DFT results

With PBE+U, we obtain for monoclinic LiBiV2O7 (space group No. 4) a formation energy of -2.27 eV per atom.

With GGA-PBE, we obtain for Co2PtSi6 (space group Immm) (remark: doubtful: it includes the strain energy of another functional's geometry) a formation energy of -0.45 eV per atom.

With MS2, we obtain for tetragonal Pb2NbSnO6 (space group No. 123) (remark: doubtful: it includes the strain energy of another functional's geometry) a formation energy of -1.76 eV per atom.

Calculations on tetragonal BaAgTeF (space group No. 129) with PET-MAD-S 1.6+D3(BJ) (machine-learned potential) yield a formation energy of -2.24 eV per atom.

With SevenNet-0 (machine-learned potential), we obtain for monoclinic MoTeC2Se2 (space group No. 10) (remark: doubtful: it relaxed to a cell whose proportions differ from the given one's by over 8%) a formation energy of 0.70 eV per atom.

With GGA-PBE, we obtain for trigonal Hg2PBr (space group No. 156) a formation energy of 0.02 eV per atom.

With SevenNet-l3i5 (machine-learned potential), we obtain for rhombohedral Ta4CrC5 (space group No. 166) a formation energy of -0.46 eV per atom.

Calculations on rhombohedral BiAlO3 (space group No. 146) with SevenNet-0 (machine-learned potential) yield a formation energy of -1.98 eV per atom.

Calculations on orthorhombic AlB3As4 (space group No. 44) with r²SCAN+D3(BJ) yield a formation energy of 0.43 eV per atom.

With MACE-MPA-0 (machine-learned potential), we obtain for trigonal Ti4In2BO (space group No. 164) a formation energy of -0.89 eV per atom.

Calculations on trigonal Sn2W2S7Se (space group No. 156) with PET-MAD-S 1.6 (machine-learned potential) (remark: doubtful: it includes the strain energy of another functional's geometry) yield a formation energy of -0.42 eV per atom.

Calculations on trigonal MoWS2Se2 (space group No. 156) with PBE+D3(BJ) yield a formation energy of -0.79 eV per atom.

With WC, we obtain for rhombohedral bismuth ferrite (remark: not the ground state; doubtful: it includes the strain energy of another functional's geometry) a formation energy of -1.17 eV per atom.

Calculations on orthorhombic AgCuSnBi (space group No. 25) with r²SCAN+D3(BJ) (remark: doubtful: it includes the strain energy of another functional's geometry) yield a formation energy of 0.12 eV per atom.

Calculations on tetragonal Cd5S4Se (space group No. 139) with revTPSS (remark: doubtful: it includes the strain energy of another functional's geometry) yield a formation energy of -0.50 eV per atom.

With r²SCAN, we obtain for hexagonal Y2OTe2 (space group No. 187) a formation energy of -2.15 eV per atom.

Calculations on PrCrNbO6 (space group C2) with PBE+U yield a formation energy of -2.97 eV per atom.

With GGA-PBEsol, we obtain for LiHP2O6 (space group R32) a formation energy of -1.63 eV per atom.

Calculations on orthorhombic In3Al2N2Sb3 (space group No. 44) with DFT-LDA yield a formation energy of -0.06 eV per atom.

Calculations on monoclinic FeNi3B4 (space group No. 6) with GGA-PBE (remark: doubtful: it includes the strain energy of another functional's geometry) yield a formation energy of -0.29 eV per atom.

With r²SCAN+rVV10, we obtain for TiMoS3Se (space group P3m1) (remark: doubtful: it includes the strain energy of another functional's geometry) a formation energy of -1.13 eV per atom.

With r²SCAN+SOC, we obtain for tetragonal Sn2GeSi (space group No. 115) a formation energy of 0.10 eV per atom.

With SCAN, we obtain for orthorhombic MoVN2 (space group No. 25) a formation energy of -0.91 eV per atom.

With GGA-PBE, we obtain for Tm2Co6Ge3 (space group P-62m) a formation energy of -0.34 eV per atom.

Calculations on NaTlCl3 (space group Fm-3m) with DFT-LDA yield a formation energy of -1.23 eV per atom.

Calculations on rhombohedral YLuO3 (space group No. 167) with GGA-PBE yield a formation energy of -3.49 eV per atom.

Calculations on rhombohedral Li2ZrWO6 (space group No. 146) with vdW-DF-cx yield a formation energy of -2.76 eV per atom.

With SCAN, we obtain for trigonal CdZnSe2 (space group No. 156) (remark: doubtful: it includes the strain energy of another functional's geometry) a formation energy of -0.71 eV per atom.

Calculations on hexagonal Pt8SiGe3 (space group No. 187) with SevenNet-l3i5 (machine-learned potential) (remark: doubtful: it relaxed to a cell whose proportions differ from the given one's by over 8%) yield a formation energy of -0.35 eV per atom.

With DFT-LDA, we obtain for hexagonal Ni2In (space group No. 194) (remark: doubtful: it includes the strain energy of another functional's geometry) a formation energy of -0.06 eV per atom.

With rev-vdW-DF2, we obtain for trigonal Ge2Ga2Te5 (space group No. 164) a formation energy of -0.14 eV per atom.

Calculations on rhombohedral As8Se9 (space group No. 166) with revPBE+D3(BJ) (remark: doubtful: it includes the strain energy of another functional's geometry) yield a formation energy of -0.11 eV per atom.